[HSE] tetragonal GaZnZr₄ (P4/mcc, No. 124), (101) face, film thickness 8.2 Å: DOS within ~0.2 eV of E_F = 0.820 states/eV per atom
[MS0] monoclinic VCu₂Se₃S (Cm, No. 8): DOS within ~0.4 eV of E_F = 0.584 states/eV per atom